First-principles data

With PBEsol, we obtain for Pt8Zr intermetallic (I4/mmm) a density of electronic states g(E) within roughly 0.2 eV on either side of the Fermi level of 0.914 states/eV per atom.